Computed values

[BEEF-vdW] InPd2Sr (P63/mmc), neutral Sr-site vacancy (V(Sr)), 32-atom cell: mean density of states in a window of roughly ±0.4 eV centred on EF = 0.442 states/eV per atom
[r²SCAN+rVV10] NiZr5Sb3 (P63/mcm), Au atom occupying a Ni lattice site (Au(Ni)), 1 in 4: mean density of states in a window of roughly ±0.4 eV centred on EF = 0.591 states/eV per atom
[CAM-B3LYP] BiSb3TeS5 (Pm): calculated electronic band gap = 3.24 eV
[TASK] AlAuS2 (R-3m): calculated lowest direct bandgap = 3.374 eV
[PBEsol+D3] Al2In3PSb4(11-20) (R3m), 6.6 Å film: ionization potential = 4.85 eV
[HSE06] Sr5Ca (P4/mmm): mean density of states in a window of roughly ±0.2 eV centred on EF = 1.189 states/eV per atom
[GGA-PBEsol] PdTi6Sb (Pm-3): E_f = -0.42 eV/atom
[GGA-PBEsol] PbCs2Cl2At2 (I4/mmm): bulk modulus B0 = 15 GPa
[HSE06] AgNiLaSi2(100) (P4/nmm), 6.3 Å film: E_vac − EF = 3.85 eV
[PET-MAD-S 1.6 (machine-learned potential)] Al8Mo3(100) (C2/m), 4.5 Å film: surface energy per unit area = 2.19 J m-2
[OFR2] Fe3Sr4LiO12 (Im-3m): mean density of states in a window of roughly ±0.4 eV centred on EF = 0.324 states/eV per atom, highest spin magnetic moment among all atomic sites = 2.403 μB
[HSE06] SnCoRuMn (F-43m): net magnetization = 1.23 Bohr magnetons per atom
[mTASK] Cd4BeSe5 (I-4): harmonic mean of the directional hole effective masses = 0.373 m_0
[r²SCAN] monoclinic NbYO4, vanadium atom occupying a Nb lattice site, 1 in 4: ΔE_sub = 1.36 eV
[r²SCAN] In3Ti9O2 (P-3m1), neutral In antisite on the Ti site (In(Ti)) (13-fold site), 28-atom cell: mean outward relaxation of the nearest neighbours around the defect = 0.470 Å, maximum host-atom displacement = 0.470 Å
[GGA-PBEsol] Cu2MnMgS4 (I-42m): polycrystalline transverse sound velocity = 2.017 km s⁻¹, Debye characteristic temperature from elastic data = 257.8 K